{"compound": "aqueous cleavage of the Si-N bond of Si(NH2)2F-NHSiH3 (a cluster model of silicon nitride) by NH2OH (by its O)", "system": "1 M etchant, 3 more waters treated explicitly, associative channel", "method": "ωB97M-V/SMD//B3LYP-D4", "remark": "this method missed its lab check", "electronic energy of the reactant complex relative to the separated reactants [kJ/mol]": -39.2, "electronic energy of the first transition state relative to the separated reactants (Si-O forms) [kJ/mol]": -22.3, "electronic energy of the first intermediate relative to the separated reactants (adduct) [kJ/mol]": -42.5, "electronic energy of the second transition state relative to the separated reactants (H transfer) [kJ/mol]": -30.9, "electronic energy of the second intermediate relative to the separated reactants (adduct) [kJ/mol]": -38.5, "electronic energy of the third transition state relative to the separated reactants (H transfer) [kJ/mol]": -36.4}
{"compound": "aqueous cleavage of the Sn-O bond of Sn(OH)3-OSn(OH)2CH3 (a cluster model of a tin-oxo resist) by HF2⁻", "system": "explicit solvation by 3 further H2O, 1 mol dm⁻³ etchant, mechanism in which the metal first coordinates the new ligand", "method": "ωB97M-V/SMD//B3LYP-D4", "remark": "this method missed its lab check; includes the metal's uptake of water; the metal may hold too few waters; forms with a further bridge, which can be much lower, were left out", "electronic energy of the reactant complex relative to the separated reactants [kJ/mol]": -105.1, "electronic energy of the first transition state relative to the separated reactants (Sn-F forms and H transfer) [kJ/mol]": -84.1, "electronic energy of the intermediate relative to the separated reactants (with the bond whole and a new group other than water on the metal) [kJ/mol]": -159.2, "electronic energy of the second transition state relative to the separated reactants (Sn-O breaks) [kJ/mol]": -113.5, "electronic energy of the product complex relative to the separated reactants [kJ/mol]": -163.9}
{"compound": "aqueous cleavage of the Si-B bond of SiH2(OH)-BH3⁻ (a cluster model of boron-doped silicon) by HF2⁻", "system": "direct mechanism with no adduct intermediate, 3 additional explicit waters, etchant concentration 1 mol/L", "method": "ωB97M-V/SMD//B3LYP-D4", "remark": "this method missed its lab check; continuum solvation is poor at so high a charge", "electronic energy of the reactant complex relative to the separated reactants [kJ/mol]": -34.4, "electronic energy of the first transition state relative to the separated reactants (H transfer) [kJ/mol]": 56.6, "electronic energy of the intermediate relative to the separated reactants (with the bond whole) [kJ/mol]": -14.5, "electronic energy of the second transition state relative to the separated reactants (Si-F forms and Si-B breaks) [kJ/mol]": -1.4, "electronic energy of the product complex relative to the separated reactants [kJ/mol]": -163.9}
{"compound": "B-O bond-breaking reaction in wet etching of borosilicate glass (modeled as a B(OH)2-OSi(OH)3 cluster) by aqueous HCl", "system": "with 3 extra water molecules treated explicitly, 1 mol L⁻¹ preassembled etchant, via an associative pathway", "method": "ωB97M-V/SMD//B3LYP-D4", "remark": "this method missed its lab check", "electronic energy of the reactant complex relative to the separated reactants [kJ/mol]": -51.8, "electronic energy of the first transition state relative to the separated reactants (B-Cl forms) [kJ/mol]": 8.0, "electronic energy of the first intermediate relative to the separated reactants (adduct) [kJ/mol]": -2.3, "electronic energy of the second transition state relative to the separated reactants (H transfer) [kJ/mol]": 18.6, "electronic energy of the second intermediate relative to the separated reactants (adduct) [kJ/mol]": 17.4, "electronic energy of the third transition state relative to the separated reactants (B-O breaks) [kJ/mol]": 32.8}
{"compound": "aqueous cleavage of the B-O bond of [B(OH)3-OSiH3]⁻ (a cluster model of borosilicate glass) by acid hydrolysis with H3O⁺", "system": "with 3 extra water molecules treated explicitly, 1 mol L⁻¹ etchant, via a dissociative pathway", "method": "ωB97M-V/SMD//B3LYP-D4", "remark": "this method missed its lab check", "electronic energy of the reactant complex relative to the separated reactants [kJ/mol]": -88.3, "electronic energy of the first transition state relative to the separated reactants (B-O breaks) [kJ/mol]": -65.1, "electronic energy of the intermediate relative to the separated reactants (with the bond broken and nothing in its place) [kJ/mol]": -104.4, "electronic energy of the second transition state relative to the separated reactants (B-O forms) [kJ/mol]": -69.1, "electronic energy of the product complex relative to the separated reactants [kJ/mol]": -75.8}
{"compound": "hydrolytic Si–N scission mediated by aqueous H3PO4 in a Si(NHSiH3)2F-NHSiH3 cluster representing silicon nitride", "system": "1 M etchant, 3 more waters treated explicitly, associative channel", "method": "ωB97M-V/SMD//B3LYP-D4", "remark": "this method missed its lab check", "electronic energy of the reactant complex relative to the separated reactants [kJ/mol]": -36.6, "electronic energy of the first intermediate relative to the separated reactants (adduct) [kJ/mol]": -40.9, "electronic energy of the second transition state relative to the separated reactants (2 H transfers) [kJ/mol]": -27.4, "electronic energy of the second intermediate relative to the separated reactants (adduct) [kJ/mol]": -75.7, "electronic energy of the third transition state relative to the separated reactants (H transfer) [kJ/mol]": -39.7, "electronic energy of the third intermediate relative to the separated reactants (adduct) [kJ/mol]": -71.7}
{"compound": "Ge(SiH3)3-H + CH3CO3H reaction in water (Ge-H bond oxidation, SiGe cluster model)", "system": "one-step oxidation pathway at c_etchant = 1 M, model with 3 additional explicit H₂O", "method": "ωB97M-V/SMD//B3LYP-D4", "remark": "this method missed its lab check", "electronic energy of the reactant complex relative to the separated reactants [kJ/mol]": -31.7, "electronic energy of the product complex relative to the separated reactants [kJ/mol]": -389.0}
{"compound": "aqueous Y-O scission with HF as the etching species (Y(OH)2(H2O)-OY(OH)2(H2O) cluster for Y2O3)", "system": "explicit solvation by 3 further H2O, 1 mol dm⁻³ etchant, mechanism in which the metal first coordinates the new ligand", "method": "ωB97M-V/SMD//B3LYP-D4", "remark": "this method missed its lab check; includes the metal's uptake of water; the metal may hold too few waters; forms with a further bridge, which can be much lower, were left out", "electronic energy of the reactant complex relative to the separated reactants [kJ/mol]": -187.5, "electronic energy of the first transition state relative to the separated reactants (Y-F forms) [kJ/mol]": -166.3, "electronic energy of the intermediate relative to the separated reactants (with the bond whole and a new group other than water on the metal) [kJ/mol]": -206.4, "electronic energy of the second transition state relative to the separated reactants (Y-O breaks) [kJ/mol]": -163.5, "electronic energy of the product complex relative to the separated reactants [kJ/mol]": -178.6}